compound, symmetry, case, theory, remark, result
hexagonal GdH3O3(0001), -, film 5.4 angstroms in thickness, PBE, -, film thickness t from the outermost nuclear positions 4.952 Å; smallest interatomic separation 0.972 Å
t-tellurium(0001), -, film 8.0 angstroms in thickness, PBEsol, -, film thickness t from the outermost nuclear positions 5.616 Å
Rb2CaH4, I4/mmm, "(001) surface, 14.6 Å film", PBEsol, -, film thickness t from the outermost nuclear positions 11.87 Å; smallest interatomic separation 2.220 Å
Sr2FeH6(111), "Fm-3m, cubic", film 17.2 angstroms in thickness, PBE, doubtful, film thickness t from the outermost nuclear positions 14.88 Å; smallest interatomic separation 1.617 Å
BaH2, Pnma, "(100) surface, 13.3 Å film", r2SCAN, -, film thickness t from the outermost nuclear positions 12.43 Å; smallest interatomic separation 2.543 Å
Li4RhH4(001), "I4/m, tetragonal", film 6.0 angstroms in thickness, PBEsol, -, film thickness t from the outermost nuclear positions 4.020 Å; smallest interatomic separation 1.692 Å
CuH2, P42/mnm, "(100) surface, 10.4 Å film", LDA, -, film thickness t from the outermost nuclear positions 10.25 Å; smallest interatomic separation 1.621 Å
cotunnite-type calcium hydride(010), -, film 5.3 angstroms in thickness, PBEsol, -, film thickness t from the outermost nuclear positions 4.276 Å; smallest interatomic separation 2.091 Å
cubic titanium hydride(110), -, film 4.6 angstroms in thickness, r2SCAN, -, film thickness t from the outermost nuclear positions 3.279 Å; smallest interatomic separation 1.789 Å
Hf2CH, R-3m, "(11-20) surface, 6.5 Å film", PBEsol, -, film thickness t from the outermost nuclear positions 4.890 Å; smallest interatomic separation 2.106 Å
potassium chloride(001), -, film 6.2 angstroms in thickness, PBEsol, -, film thickness t from the outermost nuclear positions 3.135 Å
CuAlH4(100), "Cmmm, orthorhombic", film 11.8 angstroms in thickness, PBE, -, film thickness t from the outermost nuclear positions 11.52 Å; smallest interatomic separation 1.668 Å
MgCuO2(001), "I41/amd, tetragonal", film 9.1 angstroms in thickness, LDA, doubtful, film thickness t from the outermost nuclear positions 6.896 Å
Y2CH2(11-20), "P-3m1, trigonal", film 3.6 angstroms in thickness, PBEsol, -, film thickness t from the outermost nuclear positions 1.883 Å; smallest interatomic separation 2.133 Å
CsKH2F4(100), "I422, tetragonal", film 11.9 angstroms in thickness, PBEsol, -, film thickness t from the outermost nuclear positions 10.67 Å
Cs3HF2(001), "Immm, orthorhombic", film 19.2 angstroms in thickness, r2SCAN, -, film thickness t from the outermost nuclear positions 17.38 Å; smallest interatomic separation 2.883 Å
KHg2(110), "Imma, orthorhombic", film 8.6 angstroms in thickness, r2SCAN, -, film thickness t from the outermost nuclear positions 7.955 Å
TaVH(010), "Fdd2, orthorhombic", film 9.1 angstroms in thickness, PBE, -, film thickness t from the outermost nuclear positions 8.458 Å; smallest interatomic separation 1.758 Å
SrMg2FeH8(10-10), "P-3m1, trigonal", film 3.9 angstroms in thickness, PBE, doubtful, film thickness t from the outermost nuclear positions 2.563 Å; smallest interatomic separation 1.587 Å
H4NBr phase IV(110), -, film 14.0 angstroms in thickness, r2SCAN, -, film thickness t from the outermost nuclear positions 12.84 Å; smallest interatomic separation 1.018 Å
Sc5InN6, C2/m, "(100) surface, 4.8 Å film", PBE, -, film thickness t from the outermost nuclear positions 3.240 Å
rocksalt lithium hydride(110), -, film 5.7 angstroms in thickness, PBE, -, film thickness t from the outermost nuclear positions 4.167 Å; smallest interatomic separation 1.862 Å
hexagonal germanium dioxide(0001), -, film 11.4 angstroms in thickness, PBEsol, -, film thickness t from the outermost nuclear positions 8.826 Å
Cs3HBr2(11-20), "P-6m2, hexagonal", film 4.9 angstroms in thickness, PBE, -, film thickness t from the outermost nuclear positions 2.333 Å; smallest interatomic separation 2.996 Å